First-principles data

Task: estimate the HSE06 on r2SCAN geometries result for a Zn atom (with a share of the trapped electrons; neighbours O at 1.98, 2.12 and 2.34 Å; nearest metal Zn at 2.40 Å; 3.78 Å from the defect) at interstitial H (charge -1; as a hydroxyl; nearest metals Ga at 2.4 Å, Ga at 2.5 Å, Zn at 2.8 Å, Ga at 2.8 Å and Zn at 3.3 Å) in amorphous oxide of Ga and Zn in the atomic ratio 1:2 (remark: such values missed their lab check; a learned potential made the glass; it may ionize in a larger cell; metals trap two of the electrons, and in HSE06 such forms are almost never as stable as charge +1; includes a lasting rearrangement of the glass).
Answer: ⁶⁷Zn NQCC (C_Q) -31.7 MHz and electric field gradient asymmetry parameter 0.65

Q: What does rev-vdW-DF2//r2SCAN+rVV10 give for the etch step *GaF2 + F2(g) → *GaF2-F + F (on 1 P), where F is shared with Ga (F2 splitting its F-F bond; once the site has reacted with 2 F2) on bare GaP(110) (1.25 nm² cell) (remark: not checked against measurements; a barrierless path may exist; a higher saddle may lie on the way; a lower path may exist; a surface atom is also pulled from its site; the molecule first splits at other atoms; the saddle covers only a later part of the step)?
A: The reaction barrier relative to the initial structure of the pathway is 0.49 eV and the transition-state energy relative to the separated reactants is -5.79 eV.

Task: estimate the DD-RSH-CAM result for interstitial K in ordered Mg₀.₅Zn₀.₅Se [P4̄m2] (atomically ordered alloy) (remark: the carriers may be the host's own; a lower state may be missing; this method missed its lab check on levels).
Answer: zero-phonon line for hole capture in charge state 0 3.29 eV, structural relaxation energy after a defect of charge 0 captures a hole 0.68 eV, photoluminescence peak energy for radiative recombination of a valence-band hole with the defect in charge state 0 2.60 eV and photoluminescence linewidth at 300 K for recombination of a valence-band hole with the defect in charge state 0 0.45 eV

Q: What does r2SCAN+rVV10 give for the etch step (*O)Si(CH3)3 + HF(g) + H2O(g) → *OH + H2O(g) + SiF(CH3)3(g) (HF breaking the last Si-O back bond, with H2O as the proton's relay) on α-cristobalite SiO2(101) with 4.9 single silanols per nm² (1.63 nm² cell)?
A: The TS imaginary frequency (lower bound) is 455 cm^-1.

Q: What does r2SCAN+rVV10 give for O diffusion in Ru (bulk) (remark: the same calculation in r2SCAN missed its lab check)?
A: The activation energy for interstitial O migration is 1.13 eV.

Q: What does r2SCAN give for a dangling bond of Si3≡Si• type near the Si(001)/Al₂O₃ interface (0.5 Å into the Si from interface 2, the lower (001) face of Si against Al2O3, total charge 0, reaction: Si-H + H2O → Si-OH + H2) (remark: one path at one site in one model; not checked against measurements)?
A: The transition-state energy relative to the isolated neutral passivated site and gas-phase H₂O is 1.38 eV and the energy of the reaction end point, taking the isolated charge-neutral passivated site plus H₂O(g) as zero is -0.76 eV.

Task: estimate the HSE06 result for the complex formed by substitutional Ta on the Hf site and an O monovacancy in ordered Hf₀.₅Zr₀.₅O₂ [Pc] (polar orthorhombic phase, Hf and Zr in alternate (001) planes, charge -2, spin 1/2, on the O site with 1 Hf and 2 Zr at a mean 2.11 Å, about C1 symmetry, nucleus: Zr with 6 O at 2.16 to 2.46 Å and 1 Ta at 2.83 Å, 2.83 Å from the atom with the most spin) (remark: not checked against measurements).
Answer: ⁹¹Zr quadrupole coupling constant C_Q -47.5 MHz and asymmetry parameter η 0.82

Task: estimate the r2SCAN result for a suspended (101̄0)-oriented film, 0.8 nm in thickness, of Al3 Pt2 [P3̄m1] (7 atomic planes, top and bottom surfaces terminated by aluminum).
Answer: relaxed interlayer spacing d_1,2 (layers numbered from the top) 1.204 angstrom, relaxed interlayer spacing d_2,3 (layers numbered from the top) 1.201 angstrom and relaxed interlayer spacing d_3,4 (layers numbered from the top) 1.195 angstrom